compound  symmetry  theory  compression modulus [GPa]
cubic tantalum aluminum antimonide Ta6AlSb  Pm-3, No. 200  PET-OMAD-S (machine-learned potential)  179